Computed values

Formula; Symmetry; System; Theory; Result
La2CuAuZn4Ge2; Amm2; -; r2SCAN; "density of states within about 0.4 eV of the Fermi level 0.373 states/eV per atom; highest zone-centre vibration of the computed cell 237.8 cm⁻¹; energy of mixing from LaAuZn2Ge and LaCuZn2Ge in the I4mm structure -2.911 meV/atom"
PdTeSe; P21/c; +0.8% uniaxial strain along [010]; r²SCAN+rVV10; "density of states within about 0.4 eV of the Fermi level 0.514 states/eV per atom; energy relative to the unstrained cell 0.143 meV/atom; uniaxial stress, positive in tension 0.409 GPa"
Ir8CoRu; P4/m; -; SCAN+rVV10; "density of states within about 0.4 eV of the Fermi level 0.885 states/eV per atom; energy of mixing from Ir4Co and Ir4Ru in the I4/m structure 29.67 meV/atom"
monoclinic zirconium monogermanide; P2₁/m, no. 11; -; r2SCAN; density of states within about 0.4 eV of the Fermi level 0.365 states/eV per atom